First-principles data

With r2SCAN, we obtain for Zn2TiON2 [P63mc] a bulk modulus of 164 GPa.

Calculations on CaBeSe2 [Fdd2] with r2SCAN yield a bulk modulus of 53 GPa.

Calculations on CsInO2 [P63/mmc] with r2SCAN yield a bulk modulus of 95 GPa.

Calculations on ordered ZnTe0.5Se0.5 [P-4m2] with r2SCAN+rVV10 yield a bulk modulus of 59 GPa.

Calculations on Mn3NiP2 [P-62m] with r2SCAN yield a bulk modulus of 100 GPa.

With r2SCAN+U, we obtain for BaSrCu2O4 [P4/mmm] a bulk modulus of 117 GPa.

With r2SCAN, we obtain for Bi2Ru2O7 [Fd-3m] a bulk modulus of 189 GPa.

With r2SCAN+U, we obtain for tetragonal Pr2NiO4 [I4/mmm] a bulk modulus of 167 GPa.